HSE06 gives a lithium-for-indium substitution in bixbyite In$_{2}$O$_{3}$ (charge -1, spin 1/2, on the In site with 6 O at a mean 2.19 Å, about C1 symmetry, nucleus: In with 6 O at 2.09 to 2.28 Å, 2.28 Å from the atom with the most spin) (remark: this charge is never the stable one; the isotropic part lacks core polarization) an A$_{iso}$(¹¹⁵In) of -56.5 MHz and an anisotropic ¹¹⁵In hyperfine interaction constant b (A∥ = a + 2b) of -1.98 MHz. r²SCAN on HSE06 geometries gives a nitrogen interstitial in ZnGaInO$_{4}$ (P2/m, monoclinic) (Ga and Zn ordered in rows, charge +2, spin 1/2, about Cs symmetry, nucleus: In with 6 O at 2.11 to 2.23 Å, 4.46 Å from the atom with the most spin, mean of 2 alike) (remark: the isotropic part lacks core polarization) an A$_{iso}$(¹¹⁵In) of 6.14 MHz and an anisotropic ¹¹⁵In hyperfine interaction constant b (A∥ = a + 2b) of 0.59 MHz.